crystal  symmetry  system  theory  remark  result
Ta<sub>3</sub>NbC<sub>2</sub>N<sub>2</sub>  P-6m2  neutral tantalum-on-niobium antisite defect (TaNb), calculated in a cell of 32 atoms  HISS  -  DOS within ~0.4 eV of E<sub>F</sub> 0.415 states/eV per atom
InSe  Pmmn  -  r²SCAN+rVV10  -  DOS within ~0.4 eV of E<sub>F</sub> 0.138 states/eV per atom
TaNb4C5  R-3m  neutral C vacancy (site 1 of 3), 40-atom cell  BEEF-vdW  -  DOS within ~0.4 eV of E<sub>F</sub> 0.384 states/eV per atom
LaPdCuSn<sub>2</sub>  Cmme  platinum at the palladium position (PtPd), substituted fraction x = 1/6  r²SCAN  -  DOS within ~0.4 eV of E<sub>F</sub> 0.412 states/eV per atom
Mg<sub>2</sub>Pt<sub>3</sub>Si  R-3m  lead at the magnesium position (PbMg), substituted fraction x = 1/8  GGA-PBEsol  -  DOS within ~0.4 eV of E<sub>F</sub> 0.329 states/eV per atom
La<sub>3</sub>SnO<sub>3</sub>  C2/m  gallium at the tin position (GaSn), substituted fraction x = 1/4  GAM  doubtful: the average over energy may be far from the value at the Fermi level itself, and can even change the other way  DOS within ~0.4 eV of E<sub>F</sub> 0.295 states/eV per atom
Sr2PdNi3Sn4  P-4m2  neutral Sn vacancy (site 2 of 3), 30-atom cell  HSEsol  -  DOS within ~0.4 eV of E<sub>F</sub> 0.515 states/eV per atom
RuO2  Pa-3  Pt substituting for Ru, 1 in 8  SG4  -  DOS within ~0.4 eV of E<sub>F</sub> 0.488 states/eV per atom
VTa<sub>2</sub>NbC<sub>4</sub>  R3m  -  TM  -  DOS within ~0.4 eV of E<sub>F</sub> 0.399 states/eV per atom
WMoAl<sub>2</sub>  P4mm  neutral molybdenum vacancy defect (VMo), calculated in a cell of 32 atoms  r²SCAN  -  DOS within ~0.4 eV of E<sub>F</sub> 0.456 states/eV per atom
RhPd<sub>2</sub>Cu<sub>5</sub>  I4/mmm  neutral palladium vacancy defect (VPd), calculated in a cell of 32 atoms  HSE12s  -  DOS within ~0.4 eV of E<sub>F</sub> 0.370 states/eV per atom
Sc<sub>3</sub>ZnO  Pm-3m  neutral scandium-on-zinc antisite defect (ScZn), calculated in a cell of 40 atoms  HSE  -  DOS within ~0.4 eV of E<sub>F</sub> 0.405 states/eV per atom
Y<sub>4</sub>FeZn<sub>3</sub>  P4/mmm  gallium at the zinc position (GaZn) (14-fold site), substituted fraction x = 1/12  HSEsol  -  DOS within ~0.4 eV of E<sub>F</sub> 0.593 states/eV per atom; spin polarization near E<sub>F</sub> -3.14 %; largest on-site spin moment 3.373 μ_B
Hf<sub>2</sub>TiSe<sub>3</sub>Te<sub>3</sub>  P3m1  arsenic at the tellurium position (AsTe) (site 3 of 3), substituted fraction x = 1/12  rVV10  -  DOS within ~0.4 eV of E<sub>F</sub> 0.290 states/eV per atom
Pd2AgTe4  Fd-3m  Bi substituting for Ag, 1 in 8  GGA-PBEsol  -  DOS within ~0.4 eV of E<sub>F</sub> 0.557 states/eV per atom
Mn<sub>2</sub>Zn<sub>5</sub>  C2/c  -  HISS  not the ground state  DOS within ~0.4 eV of E<sub>F</sub> 0.245 states/eV per atom; spin polarization near E<sub>F</sub> -29.80 %; largest on-site spin moment 4.307 μ_B